Calculated properties

α-cristobalite SiO2(101) surface with 4.9 single silanol groups per nm², band of the symmetric N-C stretch of CH3 bonded to N (mixed with the torsion of OH bonded to Si; Si-O stretch of OH bonded to Si; the lower in wavenumber of 2 such; one mode per cell) at the reacting site after the step O-H* + SiMe2(NMe2)2 → O-SiMe(NMe2)2* + CH4, 1.6 nm² per periodic cell
functional: rev-vdW-DF2
remark: such values missed their lab check in r2SCAN+rVV10; the product may have lower forms
harmonic frequency ω: 923 cm⁻¹